[r2SCANh] InGa15Mo8O48 in Fmm2: calculated band gap = 1.88 eV
[DD-r2SCANH with spin-orbit coupling] Nb2CdPb3O9 in Cm: calculated band gap = 4.25 eV
[r²SCAN] BaSr(O2)2 in C2/m: calculated band gap = 3.46 eV
[r²SCAN] Ruddlesden-Popper TiEu2O4: calculated band gap = 0.00 eV
[r2SCAN+rVV10] NpH3CPO5 in P-1: calculated band gap = 1.09 eV
[r2SCAN+U] ludwigite-type Ni2AlO5B: calculated band gap = 3.57 eV
[QSGW] Cd3Hg2TeSe4 in Imm2: calculated band gap = 1.01 eV
[HSE06] GaHgSbTe in Pmn2_1: calculated band gap = 0.28 eV
[revTPSS] PdCaSi in P2_1/c: calculated band gap = 0.00 eV
[HSE06] ZnCuAgGeTe4 in I-4: calculated band gap = 0.95 eV
[HSE06] Sr2CuO2Br in R-3m: calculated band gap = 4.19 eV
[HSE06 with spin-orbit coupling] Rb2SiS3 in C2/m: calculated band gap = 3.91 eV
[HSE06] WSrN3 in P2_1/c: calculated band gap = 2.17 eV
[HSE06] HfSiTe4 in Cmc2_1: calculated band gap = 0.77 eV
[r2SCANh] BaMg15Se8S8 in Fmm2, no spin: calculated band gap = 3.69 eV
[r²SCAN] InHf3C in Pm-3m: calculated band gap = 0.00 eV